Computed values

V2C(111) (ζ-Fe2N structure) with a W(110) overlayer by r²SCAN+rVV10 -> work of separation 4.75 J/m², work of adhesion (at most twice the metal's surface energy) 4.75 J/m², contact angle 77.6 degrees, spacing 1.68 Å
CaO(100) [Fm-3m]/Ca3PN(100) [Pm-3m] interface by r²SCAN+rVV10 -> work of separation 0.841 J/m², shortest distance across 2.32 Å, interface dipole -0.644 eV
ZnAl2Se4(100) [I-4]/AlP(100) [F-43m] interface by r²SCAN+rVV10 -> work of separation 1.82 J/m², shortest distance across 2.25 Å, interface dipole 0.588 eV
SrCl2(111) [Fm-3m]/MgB4(100) [Pnma] interface by r²SCAN+rVV10 -> work of separation 0.400 J/m², shortest distance across 2.55 Å, interface dipole 0.100 eV
Cmcm LaRh(111) on Fm-3m MgO(100), fit 2 by r²SCAN+rVV10 (remark: this method failed a lab check: work of separation) -> work of separation 0.713 J/m²
BaPd(010) [Cmcm]/TiN(100) [Fm-3m] interface by r²SCAN+rVV10 -> work of separation 0.723 J/m², shortest distance across 2.94 Å, contact potential -0.607 eV
PbTe(100) [Fm-3m]/HgCdTe2(001) [P-4m2] [zincblende (100)] interface by r²SCAN+rVV10 -> work of separation 0.462 J/m², shortest distance across 3.36 Å, interface dipole 0.0717 eV
CoSi2(110) [Fm-3m]/Pd4S(100) [P-421c] interface by r²SCAN+rVV10 -> work of separation 4.06 J/m², shortest distance across 2.29 Å, contact potential 0.182 eV
VN(100) [Fm-3m]/Cu(111) [Fm-3m] interface, coincidence cell 3 by r²SCAN+rVV10 -> work of separation 1.70 J/m², shortest distance across 2.13 Å, contact potential -1.12 eV
HfS2(0001) [P-3m1]/TiO2(101) [I41/amd] interface by r²SCAN+rVV10 -> work of separation 0.267 J/m², shortest distance across 2.79 Å, interface dipole -0.0543 eV
WS2(0001) [P63/mmc]/SbI3(01-12) [R-3] interface by r²SCAN+rVV10 -> work of separation 0.194 J/m², shortest distance across 3.42 Å, interface dipole -0.00548 eV
Fe(100) [Im-3m]/LiF(100) [Fm-3m] interface by r²SCAN+rVV10 (remark: this method failed a lab check: work of separation) -> work of separation 0.728 J/m²
ZnGa2O4(100) [Fd-3m]/InN(11-20) [P63mc] interface by r²SCAN+rVV10 -> work of separation 2.86 J/m², shortest distance across 1.90 Å, interface dipole 1.44 eV
Er2O2Se(01-11) [P-3m1]/Ho2O2Se(01-11) [P-3m1] interface by r²SCAN+rVV10 -> work of separation 1.87 J/m², shortest distance across 2.24 Å, interface dipole 0.0333 eV
TiW(111) [Fd-3m] [bcc (111)]/CdF2(111) [Fm-3m] interface by r²SCAN+rVV10 (remark: this method failed a lab check: work of separation) -> work of separation 2.45 J/m²
W(110) on InTaO4(010) (wolframite structure) by r²SCAN+rVV10 (remark: this method failed a lab check: a work of adhesion's change between two substrates) -> work of separation 2.12 J/m², work of adhesion (at most twice the metal's surface energy) 2.12 J/m², contact angle 117 degrees
P63/mmc Ti2AlC(0001) on P63mc AlN(11-20), fit 3 by r²SCAN+rVV10 (remark: this method failed a lab check: work of separation) -> work of separation 3.00 J/m²
Si(110) [Fd-3m]/Dy2O3(110) [Ia-3] interface by r²SCAN+rVV10 -> work of separation 2.01 J/m², shortest distance across 1.69 Å, interface dipole 2.69 eV
CaF2(110) [Fm-3m]/GaN(110) [F-43m] interface by r²SCAN+rVV10 -> work of separation 0.916 J/m², shortest distance across 1.88 Å, interface dipole -1.61 eV
KYS2(10-14) [R-3m]/RbTmS2(10-14) [R-3m] interface by r²SCAN+rVV10 -> work of separation 1.06 J/m², shortest distance across 2.74 Å, interface dipole 0.181 eV
AlP(110) [F-43m]/Li2S(110) [Fm-3m] interface by r²SCAN+rVV10 -> work of separation 1.52 J/m², shortest distance across 2.37 Å, interface dipole 1.73 eV
TaN(10−10) (tungsten carbide structure) with an Os(0001) overlayer by r²SCAN+rVV10 -> work of separation 3.20 J/m², work of adhesion (at most twice the metal's surface energy) 3.20 J/m², contact angle 97.0 degrees, spacing 1.90 Å
P63/mmc GaS(0001) on Fd-3m Si(110) by r²SCAN+rVV10 -> work of separation 0.197 J/m², shortest distance across 3.39 Å, interface dipole -0.219 eV
Nb5Se4(100) [I4/m]/AlAs(110) [F-43m] interface by r²SCAN+rVV10 (remark: this method failed a lab check: work of separation) -> work of separation 0.387 J/m²